orthorhombic N4 Ta1 Ti2 Zr1 (space group Pmm2); SevenNet-l3i5 (machine-learned potential); G_H 132.7 GPa; Hill-averaged Young's modulus 348.9 GPa; VRH Poisson's ratio 0.315; longitudinal wave speed c_L in a polycrystal 7.657 km s⁻¹; isotropic aggregate V_S 3.981 km s⁻¹; Θ_D (elastic) 605.6 K